Computed values

At the GGA-PBEsol level, ordered GaP0.25As0.25Sb0.5 (space group Cm) (remark: doubtful: the k-mesh, or the interpolation on it, may be too coarse) shows a density of states within about 0.2 eV of the Fermi level of 0.032 states/eV per atom.
At the MACE-MPA-0 (machine-learned potential) level, ordered Ba0.5Sr0.5Tl2O2 (space group P2/m) (remark: doubtful: it includes the strain energy of another functional's geometry) shows an energy of formation of -1.48 eV/atom.